Simulation summary

We ran r2SCAN with spin–orbit coupling on holes in Zr3Pd4Bi2Sb2 [I-42m] (remark: The undoped crystal's own electrons and holes change the coefficient by 10 μV/K or more up to 10¹⁸ per cm³ at 600 K and up to 10¹⁹ at 900 K, and the second set's often at heavier doping and lower temperature too. Those values, of which some even have their sign reversed, hang on the gap, and on giving electrons and holes the same relaxation time. HSE06 gives these bands a gap of 0.58 eV) and found that its maximum PF/τ at room temperature is 8.8 ×10¹⁰ W/(m K² s), its maximum PF/τ at 600 K is 21 ×10¹⁰ W/(m K² s) and its maximum PF/τ at 900 K is 32 ×10¹⁰ W/(m K² s).
We ran r2SCAN with spin–orbit coupling on p-type transport in Al$_{3}$InSb$_{4}$ [P-43m] (remark: The undoped crystal's own electrons and holes change the coefficient by 10 μV/K or more up to 10¹⁸ per cm³ at 900 K, and the second set's often at heavier doping and lower temperature too. Those values hang on the gap, and on giving electrons and holes the same relaxation time. r2SCAN usually makes a gap too narrow. HSE06 gives these bands a gap of 1.27 eV) and found that its maximum power factor divided by relaxation time at 900 K with a Seebeck coefficient magnitude of at least 100 μV/K is 36 ×10¹⁰ W/(m K² s).